Simulation summary

At the r2SCAN+rVV10 level, H2 adsorbed on a full inhibitor layer of trimethoxy(propyl)silane (bound by Si(nPr)(OMe)3 + H* → SiC5H13O2* + CH4O; 1.8 per nm²) on TiN(111) surface with a full O monolayer at bulk-continuation N sites, one in three O present as O-H (1.62 nm² cell) shows a change in the cell's dipole moment on adsorption (positive if its positive end points outward) of -0.03 e Å, a Φ(with adsorbate) − Φ(without adsorbate) of 0.02 eV, a ZPVE contribution to the adsorption energy of 0.06 eV and a molar entropy of adsorption (harmonic) at 250 °C and 1 bar of -76 J/(mol K). At the r2SCAN+rVV10 level, (ethylcyclopentadienyl)(pyrrolyl)ruthenium adsorbed on clean platinum (111) surface (1.07 nm² cell) (remark: a lower, reacted state exists; its electronic state is in doubt) shows a change in the cell's dipole moment on adsorption (positive if its positive end points outward) of 1.12 e Å, a Φ(with adsorbate) − Φ(without adsorbate) of -1.91 eV, a ZPVE contribution to the adsorption energy of 0.00 eV and a molar entropy of adsorption (harmonic) at 250 °C and 1 bar of -202 J/(mol K). At the r2SCAN+rVV10 level, bis(ethylcyclopentadienyl)ruthenium adsorbed on clean iridium (111) surface (1.02 nm² cell) (remark: crowded by its periodic images; the adsorbed molecule has a nearly broken bond) shows a change in the cell's dipole moment on adsorption (positive if its positive end points outward) of 1.05 e Å, a Φ(with adsorbate) − Φ(without adsorbate) of -1.88 eV, a ZPVE contribution to the adsorption energy of -0.09 eV and a molar entropy of adsorption (harmonic) at 250 °C and 1 bar of -220 J/(mol K). At the r2SCAN+rVV10 level, tris(acetylacetonato)ruthenium adsorbed on disordered RuO2 adlayer on Ru(0001) with surface OH coverage of 3.8 per nm² (model of native RuOx on Ru) (1.57 nm² cell) (remark: one patch of a glass that a learned potential made) shows a change in the cell's dipole moment on adsorption (positive if its positive end points outward) of 1.28 e Å, a Φ(with adsorbate) − Φ(without adsorbate) of -1.46 eV, a ZPVE contribution to the adsorption energy of 0.06 eV and a molar entropy of adsorption (harmonic) at 250 °C and 1 bar of -258 J/(mol K). At the r2SCAN+rVV10 level, Co(CO)3(NO) adsorbed on clean ruthenium (0001) surface (1.01 nm² cell) shows a change in the cell's dipole moment on adsorption (positive if its positive end points outward) of -0.22 e Å, a Φ(with adsorbate) − Φ(without adsorbate) of 0.36 eV, a ZPVE contribution to the adsorption energy of -0.06 eV and a molar entropy of adsorption (harmonic) at 250 °C and 1 bar of -230 J/(mol K). At the r2SCAN+rVV10 level, RuO4 adsorbed on La2O3(0001) (hexagonal, hydroxylated, 10.0 OH/nm²) (1.20 nm² cell) (remark: an electron probably moves on adsorption; its electronic state is in doubt; the slab has a lower form; the surface has many forms, and lower ones may exist) shows a change in the cell's dipole moment on adsorption (positive if its positive end points outward) of -0.53 e Å, a ZPVE contribution to the adsorption energy of 0.03 eV and a molar entropy of adsorption (harmonic) at 250 °C and 1 bar of -156 J/(mol K). At the r2SCAN+rVV10 level, (dimethylamino)dimethyl(octyl)silane adsorbed on amorphous HfO2 with 6.7 OH per nm² (2.39 nm² cell) (remark: includes a rearrangement of the surface; one patch of a glass that a learned potential made) shows a change in the cell's dipole moment on adsorption (positive if its positive end points outward) of 0.29 e Å, a ZPVE contribution to the adsorption energy of 0.01 eV and a molar entropy of adsorption (harmonic) at 250 °C and 1 bar of -236 J/(mol K). According to r2SCAN+rVV10, Si3H8 adsorbed on H-terminated Si(110) (one H per top-layer Si atom) (1.25 nm² cell) has a change in the cell's dipole moment on adsorption (positive if its positive end points outward) of -0.01 e Å, a ZPVE contribution to the adsorption energy of 0.02 eV and a molar entropy of adsorption (harmonic) at 250 °C and 1 bar of -155 J/(mol K). At the r2SCAN+rVV10 level, H2 adsorbed on Cu2O(100) with 5.6 bridging OH per nm² (a model of copper's native oxide), carrying the product of O-H* + Ru(acac)2(CO)2 → O-Ru(acac)(CO)2* + Hacac (1.43 nm² cell) (remark: the precursor's own reaction is doubtful; the reference surface relaxed to a lower form) shows a change in the cell's dipole moment on adsorption (positive if its positive end points outward) of 0.20 e Å, a ZPVE contribution to the adsorption energy of 0.17 eV and a molar entropy of adsorption (harmonic) at 250 °C and 1 bar of -124 J/(mol K). According to r2SCAN+rVV10, tetrakis(ethylmethylamido)hafnium adsorbed on 4H-SiC(0001), with one OH on each top Si atom (1.80 nm² cell) (remark: on the hexagonally stacked one of this polytype's two terraces) has a change in the cell's dipole moment on adsorption (positive if its positive end points outward) of 0.04 e Å, a ZPVE contribution to the adsorption energy of 0.05 eV and a molar entropy of adsorption (harmonic) at 250 °C and 1 bar of -227 J/(mol K). According to r2SCAN+rVV10, tricarbonyl(trimethylenemethane)ruthenium adsorbed on clean CoSi2(111) terminated by a Si-Co-Si trilayer (1.10 nm² cell) (remark: a lower, reacted state exists; includes a rearrangement of the surface; the adsorbed molecule has a nearly broken bond) has a change in the cell's dipole moment on adsorption (positive if its positive end points outward) of 0.13 e Å, a Φ(with adsorbate) − Φ(without adsorbate) of -0.30 eV, a ZPVE contribution to the adsorption energy of 0.03 eV and a molar entropy of adsorption (harmonic) at 250 °C and 1 bar of -237 J/(mol K). According to r2SCAN+rVV10, H2 adsorbed on AlN(0001), with NH2 on three in four of the top Al atoms and NH3 on the rest, carrying the product of N-H* + MoCp2H2 → N-MoH2(C5H5)* + CpH (1.00 nm² cell) (remark: the polar slab has an unscreened field; the precursor's own reaction is doubtful) has a change in the cell's dipole moment on adsorption (positive if its positive end points outward) of 0.00 e Å, a ZPVE contribution to the adsorption energy of 0.06 eV and a molar entropy of adsorption (harmonic) at 250 °C and 1 bar of -76 J/(mol K). At the r2SCAN+rVV10 level, dicarbonyl(methylcyclopentadienyl)(nitrosyl)molybdenum adsorbed on OH-terminated amorphous Ta2O5 (4.7 OH nm⁻²) (1.27 nm² cell) (remark: one patch of a glass that a learned potential made; the slab has a lower form) shows a change in the cell's dipole moment on adsorption (positive if its positive end points outward) of -0.49 e Å, a ZPVE contribution to the adsorption energy of 0.04 eV and a molar entropy of adsorption (harmonic) at 250 °C and 1 bar of -211 J/(mol K). According to r2SCAN+rVV10, H2 adsorbed on product state of O-H* + Mo(PhEt)2 → O-Mo(PhEt)(PhEt·H)* on a-TiO2 at 4.1 OH nm⁻² (1.46 nm² cell) (remark: one patch of a glass that a learned potential made; the precursor's own reaction is doubtful) has a change in the cell's dipole moment on adsorption (positive if its positive end points outward) of -0.01 e Å, a ZPVE contribution to the adsorption energy of 0.04 eV and a molar entropy of adsorption (harmonic) at 250 °C and 1 bar of -62 J/(mol K). According to r2SCAN+rVV10, dimethylbis(methylcyclopentadienyl)hafnium adsorbed on clean molybdenum (110) surface (1.12 nm² cell) (remark: the adsorbed molecule has a nearly broken bond) has a change in the cell's dipole moment on adsorption (positive if its positive end points outward) of 0.86 e Å, a Φ(with adsorbate) − Φ(without adsorbate) of -1.45 eV, a ZPVE contribution to the adsorption energy of -0.25 eV and a molar entropy of adsorption (harmonic) at 250 °C and 1 bar of -232 J/(mol K). According to r2SCAN+rVV10, H2 adsorbed on amorphous WO3 (OH coverage 4.1 nm⁻²) as native tungsten oxide, functionalized via O-H* + MoOCl4 → O-MoOCl3* + HCl (1.46 nm² cell) (remark: one patch of a glass that a learned potential made; the precursor's own reaction is doubtful; the reference surface relaxed to a lower form) has a change in the cell's dipole moment on adsorption (positive if its positive end points outward) of 0.00 e Å, a ZPVE contribution to the adsorption energy of 0.06 eV and a molar entropy of adsorption (harmonic) at 250 °C and 1 bar of -75 J/(mol K).